Computed values

Q: What does r2SCAN give for Li2YbNb2O7 (Imm2)?
A: The site moments (Yb) is 0.29 μB.

Q: What does r2SCAN+U give for CaFeGe2O6 (C2/c)?
A: The elastic constant (C11) is 205 GPa, the elastic constant (C12) is 80.1 GPa, the elastic constant (C13) is 75.7 GPa, the elastic constant (C22) is 139 GPa, the elastic constant (C23) is 67.6 GPa and the elastic constant (C33) is 214 GPa.

Task: estimate the r2SCAN result for Zr2N2Te (P-3m1).
Answer: states at Fermi level with spin-orbit coupling 0.10 per eV per atom

Q: What does HSE06 give for sanguite (KCuCl3)?
A: The calculated band gap is 2.93 eV.